- chalcopyrite MgGeP₂, P self-interstitial: HSE06 (+3/+1) thermodynamic transition level above the valence band edge 0.13 eV, (+3/+1) thermodynamic transition level below the conduction band edge 1.98 eV, (+1/0) thermodynamic transition level above the valence band edge 0.92 eV, (+1/0) thermodynamic transition level below the conduction band edge 1.19 eV, (0/-1) thermodynamic transition level above the valence band edge 1.12 eV, (0/-1) thermodynamic transition level below the conduction band edge 0.99 eV
- Cu₂SiSeS₂ (Imm2), Si-on-Cu antisite: r2SCAN with HSE06 band edges (remark: further charges may be stable) zero-phonon line for hole capture in charge state 0 1.04 eV, reorganisation energy λ for hole capture by a centre of charge 0 0.35 eV, avg. phonon energy (h⁺ capture at q = 0) 25 meV, HR factor S, lower limit (h⁺ capture, charge state 0) 14.3, classical energy barrier for hole capture by multiphonon emission at charge 0 0.34 eV, emission peak energy for radiative hole capture in charge state 0 0.69 eV
- HoCuS₂ (Pnma), Mg-for-Cu substitution: HSE06 (remark: 4f levels left out) (+1/0) thermodynamic transition level above the valence band edge 2.58 eV, (+1/0) thermodynamic transition level below the conduction band edge 0.05 eV
- HfZrO₄ (Pc), W-for-Hf substitution next to the H interstitial, an ordered alloy: PBE0 (+3/+2) thermodynamic transition level above the valence band edge 3.28 eV, (+2/+1) thermodynamic transition level above the valence band edge 3.60 eV, (+1/0) thermodynamic transition level above the valence band edge 4.19 eV, (0/-1) thermodynamic transition level above the valence band edge 4.52 eV, (-1/-2) thermodynamic transition level above the valence band edge 5.01 eV
- wurtzite-stannite Cu₂CdGeS₄ (Pmn2₁), Cd-on-Cu antisite: r2SCAN with HSE06 band edges (+1/0) thermodynamic transition level above the valence band edge 1.65 eV, (+1/0) thermodynamic transition level below the conduction band edge 0.02 eV
- SrV₂O₆ (C2/m), Li-for-Sr substitution: HSE06 (remark: further charges may be stable; The perfect crystal gains by a distortion that a defect or a carrier set off in another calculation, so it is probably unstable at 0 K, and these numbers are for the undistorted form) (+2/-1) thermodynamic transition level above the valence band edge 1.45 eV, (+2/-1) thermodynamic transition level below the conduction band edge 2.55 eV
- KNa₂BO₃ (Pmmn), Mg-for-Na substitution: DD-RSH-CAM (remark: further charges may be stable) (+1/-1) thermodynamic transition level above the valence band edge 6.74 eV, (+1/-1) thermodynamic transition level below the conduction band edge 0.83 eV
- cubic In₂O₃, Al-for-In substitution next to a Ge-for-In substitution: HSE06 net spin magnetic moment ms at defect charge +1 0 Bohr magnetons
- YO(OH) (P2₁/m), (001)-oriented surface, terminated by O over H, from the bulk band edges: HSE06 E_vac − E_VBM 5.6 eV
- (01-12)-oriented LaScRh₂Ga₂ surface (P-3m1), terminated by Rh over Ga: r2SCAN vacuum work function 2.9 eV
- BaAl₂(P₂O₇)₂ (P-1), Ba-site vacancy: r2SCAN with HSE06 band edges ZPL of the conduction-band-to-defect transition (initial charge state -1) 5.15 eV, Franck–Condon shift for electron capture at charge -1 1.54 eV, mean phonon energy ħω for electron capture at q = -1 80 meV, lower limit of the Huang-Rhys parameter for electron capture at q = -1 19.2, classical barrier for electron capture by multiphonon emission at a center of charge -1 2.11 eV, PL band maximum ħω_max for radiative capture of a CBM electron in charge state -1 3.61 eV
- anatase TiO₂, Al-for-Ti substitution next to a N-for-O substitution: r2SCAN (remark: Al_Ti–N_O(+6) may not be converged) metastable (+6/+5) thermodynamic transition level above the valence band edge 1.79 eV